Computed values

compound & functional & remark & thermal conductivity at 300 K from Allen-Feldman theory [W m-1 K-1] & thermal diffusivity α at 300 K [mm²/s] \\
\hline
Hf-Zr-O glass (cation ratio Hf:Zr = 55:45) & r²SCAN+rVV10 & a learned potential made the glass; this method failed its lab check; its conductivities tend to be low & 0.880 & 0.350 \\
amorphous Si52Al48 oxynitride with 20% N & r²SCAN+rVV10 & a learned potential made the glass; this method failed its lab check; its conductivities tend to be low & 1.11 & 0.531 \\
amorphous Si94Mg6 oxide & r²SCAN+rVV10 & a learned potential made the glass; this method failed its lab check; its conductivities tend to be low & 0.912 & 0.561 \\
Si-Ba-O-N glass (cation ratio Si:Ba = 72:28, N/(N+O) = 0.4) & r²SCAN+rVV10 & a learned potential made the glass; this method failed its lab check; its conductivities tend to be low & 0.690 & 0.384 \\